Computed values

compound; symmetry; system; method; remark; result
hydrogen interstitial defect in amorphous In-Ga-Zn oxide of metal composition In:Ga:Zn = 3:1:2; -; number of atoms: 168, sample index: 3; DD-PBE0 + transition-state theory with r2SCAN prefactors; "a learned potential made the glass; the activation energy is too high, to judge by measurements; corrected for the glass's own relaxation"; "activation energy of the defect's diffusivity (charge +1, 100 to 400 °C) 1.29 eV; log10 of the diffusivity's Arrhenius prefactor in cm²/s (charge +1, 100 to 400 °C) -1.0"
aqueous conversion of [Pb(CH2N5)2(H2O)3] (roughly square pyramidal, singlet, ligand bound by 2 ring N) to [Pb(CH2N5)2(H2O)2] (seesaw, singlet, ligand bound by 2 ring N); -; "balanced by liquid water; ligand, in any protonation state: 5-aminotetrazolate"; ωB97M-V/SMD//B3LYP-D4 with no outer waters; not checked against measurements; standard Gibbs energy change at 25 °C -9.1 kJ/mol
an O vacancy in amorphous In-Al oxide (In:Al = 2:1); -; mean over 4 sites with 4 In around the O site, Fermi level at the conduction band minimum, against ½O2; HSE06; "a learned potential made the glass; not checked against measurements"; formation energy (charge +2) 3.57 eV
niobium nitride (NbN); P-6m2; tantalum diffusion by exchange with a vacancy, substitutional on the Nb site, paired with a Nb vacancy, chemical potentials limited by the elemental phases or spontaneous vacancy formation, competing compounds neglected; RPBE on r2SCAN geometries; "the same calculation in r2SCAN missed its lab check; diffusion in real samples may be far faster"; "activation energy of diffusion with equilibrium vacancies (Nb-rich) 6.07 eV; activation energy of diffusion with equilibrium vacancies (N-rich) 4.16 eV"
hydroxylated rutile SnO2(110) with 4.7 terminal and 4.7 bridging OH per nm²; -; "Sn atom (in C2H8NOSn; bonded to O and N, and to 3 O of the surface) of the adsorbed product of the step (O)2Sn(NMe2)2* + H2O → (O)2Sn(NMe2)(OH)* + HNMe2 (earlier: Sn(NMe2)4 binds at O-H and loses NMe2 as HNMe2, then the grafted group loses NMe2 as HNMe2 to another O-H), 0.78 nm⁻² coverage"; HSE06 ΔSCF on r2SCAN+rVV10 geometries; "not checked against measurements; one NMe2 had taken a further hydrogen beforehand, which the equation doesn't show; the product may have lower forms"; core-level Sn 3d5/2 binding-energy shift (relative to Sn bonded to 4 N in gaseous Sn(NMe2)4) 1.14 eV
wurtzite-type ZnO containing Ge at 2.08% of cation sites and charge-balancing cation vacancies at 2.08% of cation sites; -; 0 GPa, Zn46GeO48 quasirandom supercell, single configuration; LDA; not checked against measurements; electromechanical coupling kt² 7.4 %
O vacancy near the interface of SiO2 on the polar faces of 4H-SiC; -; 1.2 Å into the amorphous SiO2 from interface 2, the C face, (000-1), of 4H-SiC against SiO2, total charge 0, reaction: Si-Si + H2O → Si-OH + H-Si; r²SCAN; "one path at one site in one model; the top is that of the reactants' approach, before the bond breaks; the bond breaks after this top; not checked against measurements"; "forward barrier 0.06 eV; reverse barrier 2.36 eV"
rhombohedral bismuth(III) selenide; -; N_{i}; r2SCAN+rVV10; -; distance from the N atom to its nearest neighbour, Se (charge +2) 1.75 Å
amorphous InGaZnO4 with a surface OH density of 6.9 nm⁻²; -; band of the symmetric C-H stretch of CH3 bonded to Sn (2 modes per cell) at the reacting site after the step O-SnMe3* + H2O → O-SnMe2(OH)* + CH4 (earlier: SnMe4 binds at O-H and loses Me as CH4), simulation cell of 1.2 nm²; PBEsol; "not checked against measurements; one small patch, and a learned potential made the glass; another conformer than in r2SCAN+rVV10; the product may have lower forms"; infrared intensity (per cell, field normal to the surface) 3.4 km/mol
GaAl3P4; P-43m; Te_{P}, alloy with ordered site occupancies; r2SCAN with HSE06 band edges + a hydrogenic model with r2SCAN's band mass; this method missed its lab check; "transition level above valence band (+1/0) 2.16 eV; transition level below conduction band (+1/0) 0.15 eV"
Cl-terminated Ge(111) (one Cl per top Ge atom) with 4.8 Cl per nm² additionally adsorbed; -; cell area 1.25 nm²; r2SCAN+rVV10; "a rebuilt layer, which a real surface needn't reach; from a provisional projection"; "mean ICOHP of the intact back bonds to Ge before the modification (surface Ge bonded to 1 Cl of the added atoms) -5.24 eV; mean ICOHP of the intact back bonds to Ge after the modification (surface Ge bonded to 1 Cl of the added atoms) -4.32 eV"
bixbyite yttria; -; V_{O}–Ge_{Y} complex, net charge -1, at the Y lattice position having 6 O atoms 2.25 to 2.33 Å away; r²SCAN; such values missed their lab check, which had only other elements; "initial-state Y 3d binding-energy shift from the perfect crystal (one atom 3.0 Å from the defect's centre) 0.02 eV; initial-state Y 3d binding-energy shift from the perfect crystal (one atom 3.1 Å from the defect's centre, the lower in value of 2 sorts there) -0.14 eV; initial-state Y 3d binding-energy shift from the perfect crystal (one atom 3.1 Å from the defect's centre, the higher in value of 2 sorts there) -0.06 eV; initial-state Y 3d binding-energy shift from the perfect crystal (one atom 3.6 Å from the defect's centre) -0.25 eV; initial-state Y 3d binding-energy shift from the perfect crystal (one atom 3.7 Å from the defect's centre) -0.19 eV; initial-state Y 3d binding-energy shift from the perfect crystal (one atom 4.1 Å from the defect's centre) -0.63 eV"
silicon carbide (SiC); F-43m; P_C at the C core of the Lomer edge dislocation, Burgers vector 1/2⟨110⟩, line along ⟨110⟩, glide plane (001), core structure: 5/7 ring, one defect per 12.3 Å of line; HSE06 on r2SCAN geometries; "the same calculation in r2SCAN missed its lab check in Si; the crystal between the cell's cores is strongly sheared"; "binding energy to the dislocation (positive if they attract, Fermi level 0.34 eV above the valence band) 1.41 eV; binding energy to the dislocation (positive if they attract, Fermi level 2.18 eV above the valence band) 1.41 eV"
antiparallel bilayer of WGe2N4 with its upper layer shifted 1/6 of the cell's long diagonal from AbBcBbA AcCbCcA stacking; -; sites lettered from the bottom, anions in capitals, AbBcBbA BaAcAaB is at 1/3; r2SCAN+rVV10; not checked against measurements; "energy relative to AbBcBbA BaAcAaB stacking 68.24 meV per unit cell; interlayer spacing between the facing atomic planes 3.116 Å"
CH3N(a) → CH2N(a) + H(a) on the Pt(111) facet; -; -; optB88-vdW//rev-vdW-DF2; not checked against measurements; reaction energy (each species adsorbed separately) 0.35 eV
C on O's site with added H near the interface of amorphous HfO2 on amorphous InGaZnO4; -; 3.1 Å into the amorphous InGaZnO4 from interface 1; HSE06; "one site in one model; the passivant doesn't stay bonded at the defect; its depth differs with its charge"; "net spin moment (charge state +4) 1 μB; largest Hirshfeld spin of one atom, on In (charge state +4) 0.42 μB"
cadmium telluride (CdTe); F-43m; tensile loading in the [211] direction, uniaxial stress state; r²SCAN; -; "strain energy (at 15% tensile strain) 92.5 meV/atom; strain energy (at 17.5% tensile strain) 122.2 meV/atom; strain energy (at 19% tensile strain) 141.3 meV/atom; strain energy (at 20% tensile strain) 153.2 meV/atom; strain energy (at 21.2% tensile strain) 168.4 meV/atom; strain energy (at 22.5% tensile strain) 182.8 meV/atom"
c-indium(III) oxide; -; As_{O}, total spin moment of 0 μB in the +3 charge state and 1 μB in the +2 charge state, with a metastable structure in the +3 charge state; DD-r2SCAN; "it has rearranged away from the named sites; a lower electronic state was found; one charge is never the lowest (negative U); from an extrapolated curve; such values missed their lab check"; relaxation energy (charge +2, from the geometry of charge +3) 1.97 eV
monoclinic HfO2; P21/c; Mg on Hf's site next to Ti on Hf's site, net spin 0 μB at charge 0 and 1 μB at charge -1, in a metastable form at charge -1; HSE06; "one charge is never the lowest (negative U); such values missed their lab check"; emission width at 0 K (electron capture at charge 0) 0.60 eV
rutile titanium dioxide; P42/mnm; H_{i}–Ga_{Ti} complex, charge -1, spin 1/2, about C1 symmetry, nucleus: O with 3 Ti at 1.87 to 2.04 Å, 2.04 Å from the atom with the most spin; PBEsol on HSE06 geometries; -; "isotropic ¹⁷O hyperfine coupling a 3.62 MHz; axial ¹⁷O hyperfine coupling b (A∥ = a + 2b) -1.72 MHz; net spin on the atom (in its Voronoi cell) 0.010 electrons"
Cl-terminated Si0.5Ge0.5(100)-(2×1) (one Cl per dimer atom); -; "O atom (in OH; bonded to H, and to Si of the surface) of reacted H2O2 (split into 2 × OH (on Si)), 0.82 nm⁻² coverage"; HSE06 ΔSCF on r2SCAN+rVV10 geometries; "one random arrangement of the alloy; other products may be lower"; core-level O 1s binding energy (from the vacuum level of the adsorbate-free surface, calibrated to one measured line) 537.86 eV
cyclo[CH(SiI3)CHCHCHCH](ads) on HfSi(210) (Si-terminated, axis convention b < c < a); -; -; detailed balance with unit sticking on optB88-vdW//rev-vdW-DF2; the same calculation in rev-vdW-DF2 missed its lab check on binding energies; "log10 of the desorption rate constant in s⁻¹ (200 °C) -9.2; log10 of the desorption rate constant in s⁻¹ (300 °C) -4.3; log10 of the desorption rate constant in s⁻¹ (400 °C) -0.9"
α-cristobalite SiO2(101) surface with 4.9 single silanol groups per nm²; -; band of the symmetric C-H stretch of CH3 bonded to O (3 modes per cell) at the reacting site before the step O-Hf(OMe)3* + H2S → O-Hf(OMe)2(SH)* + MeOH (earlier: Hf(OMe)4 monomer binds at O-H and loses OMe as MeOH), simulation cell of 1.6 nm²; rev-vdW-DF2; not checked against measurements; infrared intensity (per cell, field normal to the surface) 81 km/mol
subsurface interstitial C under the W(100) surface; -; 1.2 C atoms/nm², most stable site up to 2.15 Å deep; rev-vdW-DF2; this method missed its lab check on pure metals; "absorption energy (C taken from gaseous CH4 minus 2 H2, negative if exothermic) 1.72 eV; energy relative to C on the surface 2.03 eV"